Simulation summary

Experiment gives PbO2 (tetragonal, P42/mnm) a formation enthalpy of -277.4 kJ/mol, or -0.9584 eV/atom (298 K). Calculations on lead(IV) oxide (PbO2) (space group C2/m) with N12 yield a formation energy from the elements of -0.78 eV atom⁻¹.
Calculations on Au2MgSnZn (space group P3m1) with r²SCAN yield a ρ_calc of 10.06 g/cm^3, an average nearest-neighbor distance of 2.691 Å, a lattice parameter a of 4.593 Å, a c-axis lattice parameter of 5.441 Å and a ⟨dNN⟩ (Sn site, 11-fold coordination) of 3.034 Å.
With PBEsol, we obtain for HfSi2Ti3 (space group P-3m1) a polycrystalline shear modulus in the Voigt-Reuss-Hill approximation of 81.58 GPa, a modulus of elasticity (Hill average) of 206.9 GPa, a single-crystal elastic constant C11 of 271.4 GPa, a single-crystal elastic constant C12 of 107.3 GPa, a single-crystal elastic constant C13 of 89.79 GPa and a single-crystal elastic constant C33 of 231.1 GPa.
With PBEsol, we obtain for AgCa2Sb (space group Fm-3m) a polycrystalline shear modulus in the Voigt-Reuss-Hill approximation of 27.63 GPa, a modulus of elasticity (Hill average) of 68.95 GPa, a single-crystal elastic constant C11 of 81.09 GPa, a single-crystal elastic constant C12 of 27.77 GPa, a single-crystal elastic constant C44 of 28.30 GPa and a ν (Hill average) of 0.248.